Computed values

formula; case; functional; remark; result
Cl_O in an amorphous-HfO2 stack with TiN(001) electrodes on both sides; d = 2.4 Å from the electrode's outermost plane, interface 1, 2 Hf + 1 Ti coordination, 8.6×10¹³ cm^-2; DFT (r2SCAN); one site in one model; "ΔN_Bader of the electrode due to the defect (positive for electrons gained) 0.46; shortest interatomic distance from the Cl atom to a bonded neighbor, Hf 2.380 Å; charge state of the Cl atom by Bader charge partitioning -0.72 e"
H on O's site in a stack of amorphous Ta2O5 between TiN(001) electrodes with 5.2 more O per nm²; d = 2.3 Å from the electrode's outermost plane, interface 1, 1 Ta + 1 Ti coordination, 8.6×10¹³ cm^-2; DFT (r2SCAN); "one site in one model; the defect moves or rebonds away from this site"; "ΔN_Bader of the electrode due to the defect (positive for electrons gained) 1.14; shortest interatomic distance from the H atom to a bonded neighbor, O 0.970 Å; charge state of the H atom by Bader charge partitioning 0.58 e"
interstitial C in a stack of amorphous Al2O3 between Ru(0001) electrodes; 1.1 Å from the electrode's outer plane at interface 1, 10.5×10¹³ per cm²; DFT-PBEsol; one site in one model; "ΔN_Bader of the electrode due to the defect (positive for electrons gained) -0.56; charge state of the C atom by Bader charge partitioning -0.62 e"